DFT results

| crystal | case | functional | EA [eV] |
|---|---|---|---|
| GaSe | sheet | HSE06@PBE | 3.30 |